First-principles data

Compound  Space group  expt.  Method  Bulk modulus B0 [GPa]
CaZn2  Imma  -  B3LYP  39
BaMnF4  Cmc21  -  r2SCAN+D3, Reuss's bound, as under hydrostatic pressure  54
cubic CeOs4P12  Im-3, cubic  bulk modulus = 150 GPa (filled skutterudite, LaFe4P12 type, x-ray diffraction)  LAK  178
rutile-type FeF2  -  bulk modulus = 100 GPa  vdW-DF2  93